When Zr3O2S (space group P63/mmc) is calculated with DFT (PBEsol), the lowest zone-centre optic mode frequency (negative when imaginary) is 82.48 cm⁻¹.
We ran DFT (PBEsol) on ordered InSn0.5Ge0.5S2 (space group P2/m) and found that its formation energy from the elements is -0.39 eV atom⁻¹.
When CO2 (space group C2221) is calculated with r2SCAN meta-GGA, the lowest zone-centre optic mode frequency (negative when imaginary) is -118.7 cm⁻¹, the ε_∞ (isotropic average) is 3.092 and the static refractive index n(0) averaged over directions is 1.758. As measured, CO2 (solid, Pa-3) has a refractive index of 1.41 (at 589 nm).
We ran WC on ZrTi2Ni3Si3 (space group P3m1) (fixed ZrTi2Pt3Si3 cell) and found that its calculated direct gap E_g,dir is 0.943 eV.
We ran HISS+SOC on YSc2In2N5 (space group Imm2) and found that its calculated direct gap E_g,dir is 2.978 eV.
When Mo2WSe6 (space group Cm) (at 1.5 GPa) is calculated with PET-OMat-S+D3(BJ) (machine-learned potential), the lowest zone-centre optic mode frequency (negative when imaginary) is 120.3 cm⁻¹.
When InB3P2Sb2 (space group P-4m2) is calculated with HSE06 hybrid DFT, the volume is 17.9 Å3/atom.
When ScZrSi4 (space group F-43m) is calculated with r²SCAN-L, the volume is 15.2 Å3/atom.
When Rb2LiBi (space group Cmcm) (+2% equibiaxial strain in (001), other strain components zero) is calculated with DFT (PBEsol), the lowest zone-centre optic mode frequency (negative when imaginary) is 38.74 cm⁻¹.
We ran r2SCAN meta-GGA on MgZnCdSe2Te (space group Cm) and found that its electron effective mass is 0.13 m0.
When Co2N (space group Pnnm) is calculated with HISS (remark: doubtful: it relaxed to a cell whose proportions differ from the given one's by over 8%), the calculated band gap is 0.00 eV.
When KSeO4 (space group P-1) is calculated with HISS, the calculated band gap is 7.11 eV.
When LaCuS2 (space group Pmma) is calculated with DFT (PBEsol), the lowest zone-centre optic mode frequency (negative when imaginary) is 26.77 cm⁻¹.
We ran r²SCAN+D3(BJ) on HfTi2Se6 (space group R-3) and found that its lowest zone-centre optic mode frequency (negative when imaginary) is 68.46 cm⁻¹.
We ran rMGGAC on BeHg2STe2 (space group P3m1) and found that its calculated direct gap E_g,dir is 0.733 eV.
When In2SSeTe (space group P21/m) is calculated with vdW-DF2, the volume is 31.8 Å3/atom.
We ran r2SCAN meta-GGA on HfMoSn2S8 (space group C2/m) (+1.5% equibiaxial strain in (010), other strain components zero) and found that its lowest zone-centre optic mode frequency (negative when imaginary) is -101.3 cm⁻¹.
We ran GFN1-xTB (tight binding) on Ge2Si (space group I-4m2) and found that its volume is 23.5 Å3/atom.
When NaGaSe2 (space group P-3m1) is calculated with PET-OMat-S (machine-learned potential), the volume is 22.4 Å3/atom.
We ran DFT (PBEsol) on CrTiSi3C5 (space group P3m1) and found that its formation energy from the elements is 0.03 eV atom⁻¹.
We ran SevenNet-0 (machine-learned potential) on NaSrCdBi (space group F-43m) and found that its isotropic aggregate V_P is 2.279 km/s, its speed of sound (shear waves, polycrystal) is 0.803 km/s and its Debye characteristic temperature from elastic data is 86.04 K.
When Co2FePd5 (space group I4/mmm) is calculated with HSE06 hybrid DFT, the calculated band gap is 0.00 eV.
When NaCuC2 (space group P4/mmm) (-1% strain applied along the [100] axis) is calculated with r²SCAN+D4 (remark: without LO-TO splitting), the highest Γ-point phonon frequency is 2005 cm⁻¹.
We ran HSE06 hybrid DFT on ZrRuCuZn (space group Pmmm) and found that its calculated band gap is 0.00 eV.